Computed values

bare tetragonal SrTiO3(001), TiO2-ended, ordered monolayer of the phosphonic acid C10H6F17O3P (R-PO(OH)2 → RPO3H* + H*, R = 1H,1H,2H,2H-perfluorodecyl, H* on a surface anion) by BEEF-vdW on rev-vdW-DF2 geometries (remark: this kind of calculation missed its lab check) → packing density with the lowest energy per molecule (out of 1.65, 2.2 and 3.3) 3.30 molecules/nm²